First-principles data

Pd₂CuAgBr₁₂ (C2/m, No. 12) was studied in r2SCAN+D3(BJ), where its average volume per atom equals 28 A^3/atom.